First-principles data

[optB88-vdW] Fe (elemental iron), (0001) film, about 10 Å thick, with Co for the outermost Fe (remark: doubtful): vacuum work function = 5.37 eV
[PBE] AlSb in I-4m2, (100) surface, 13.7 Å film: vacuum work function = 4.11 eV [experiment: AlSb (zincblende, F-43m): work function = 4.86 eV]
[rSCAN] Pt2GeSi in Pmn21, (100) surface, 9.1 Å film: vacuum work function = 4.96 eV
[PBE] TaW in Cmmm, (100) surface, 11.2 Å film: vacuum work function = 3.98 eV